When Pt substituting for Pd in TaPd in P4/nmm (1 in 16) is calculated with r²SCAN+rVV10, the density of states within about 0.4 eV of the Fermi level is 0.541 states/eV per atom. We ran LDA on a sheet of HgPF6Br in P1 (1 layer) (remark: doubtful: it includes the strain energy of another functional's geometry) and found that its formation energy is -2.2 eV per atom.